Calculated properties

DFT (r2SCAN) gives ScZnSe2 [P4/mmm, #123] a resistivity ρ at 300 K of 26 μΩ cm.
DFT (PBEsol) gives MoAgNi2 [I-4m2] a resistivity ρ at 300 K of 29 μΩ cm.
DFT (PBEsol) gives In2Cu2IrPdZr2 [P-4m2, #115] a resistivity ρ at 300 K of 69 μΩ cm.
DFT (PBEsol) predicts that Al5Rh [I4/mcm, #140] has a resistivity ρ at 300 K of 35 μΩ cm.
DFT (r2SCAN) predicts that Mo3Ti [P4/nmm, #129] has a resistivity ρ at 300 K of 9 μΩ cm.
DFT (PBEsol) predicts that Y4SbS3 [I4/mmm, #139] has a resistivity ρ at 300 K of 37 μΩ cm.
DFT (r2SCAN) gives Mo2TiNb [F-43m, #216] a resistivity ρ at 300 K of 13 μΩ cm.
DFT (PBEsol) predicts that Al4RhCaSi2 [P4/mmm, #123] has a resistivity ρ at 300 K of 26 μΩ cm.
DFT (PBEsol) predicts that AlAg7 [Fm-3m, #225] has a resistivity ρ at 300 K of 5 μΩ cm.
DFT (r2SCAN) gives Zr3CN2 [P-3m1, #164] (on the lattice of Ti3CN2) a resistivity ρ at 300 K of 7 μΩ cm.
DFT (PBEsol) predicts that SnInNi3Se2 [R-3m, #166] has a resistivity ρ at 300 K of 37 μΩ cm.
DFT (PBEsol) predicts that HfAg2In [Fm-3m] (remark: doubtful: two programs disagree under PBEsol) has a resistivity ρ at 300 K of 18 μΩ cm.
DFT (PBEsol) gives WTi [I4/mmm, #139] a resistivity ρ at 300 K of 39 μΩ cm.
DFT (r2SCAN) predicts that β-Sn [I41/amd] (-2% biaxial strain in the (110) plane) has a resistivity ρ at 300 K of 9 μΩ cm. When unstrained Sn (body-centred tetragonal, I41/amd) is measured, the resistivity is 11.5 μΩ cm (298 K).
DFT (r2SCAN) predicts that CdSc2Mg [Fm-3m, #225] has a resistivity ρ at 300 K of 35 μΩ cm.
DFT (PBEsol) gives Al3In2CuY3 [P-62m, #189] a resistivity ρ at 300 K of 38 μΩ cm.
DFT (r2SCAN) predicts that NbZr3Hf2N6 [P-6m2, #187] has a resistivity ρ at 300 K of 47 μΩ cm.
DFT (PBEsol) gives GaTiZr4 [P4/mmm, #123] a resistivity ρ at 300 K of 66 μΩ cm.
DFT (PBEsol) predicts that Ag2LaMg2 [I4/mmm, #139] has a resistivity ρ at 300 K of 17 μΩ cm.
DFT (PBEsol) predicts that Sn2AsTe [R-3m, #166] has a resistivity ρ at 300 K of 26 μΩ cm.
DFT (PBEsol) predicts that Ni2HfP2 [P-3m1, #164] (on the lattice of TaNi2P2) has a resistivity ρ at 300 K of 19 μΩ cm.
DFT (PBEsol) gives LaAl2Ca [Fm-3m, #225] (remark: doubtful: two programs disagree under PBEsol) a resistivity ρ at 300 K of 52 μΩ cm.
DFT (PBEsol) gives Sc3S4 [I4/mmm, #139] (+1.6% biaxial strain in the (100) plane, other dimensions held) a resistivity ρ at 300 K of 27 μΩ cm.
DFT (r2SCAN) gives Ga3PtMg3Ge2 [P-62m, #189] a resistivity ρ at 300 K of 15 μΩ cm.
DFT (r2SCAN) gives AlIrLa [P-62m, #189] a resistivity ρ at 300 K of 131 μΩ cm.
DFT (PBEsol) gives TaZrSi [I4/mmm, #139] a resistivity ρ at 300 K of 18 μΩ cm.
DFT (r2SCAN) predicts that BaCa [P63/mmc] has a resistivity ρ at 300 K of 62 μΩ cm.
DFT (r2SCAN) gives NbTa2ZrSi2 [Cm, #8] a resistivity ρ at 300 K of 35 μΩ cm.
DFT (PBEsol) gives Rh2CuAl [P4/mmm] a resistivity ρ at 300 K of 14 μΩ cm.
DFT (r2SCAN) gives RuV7 [Im-3m, #229] a resistivity ρ at 300 K of 36 μΩ cm.
DFT (r2SCAN) predicts that Hf2CAl [R3m, #160] has a resistivity ρ at 300 K of 18 μΩ cm.
DFT (PBEsol) predicts that Zr2WSi2 [P4/mbm] has a resistivity ρ at 300 K of 36 μΩ cm.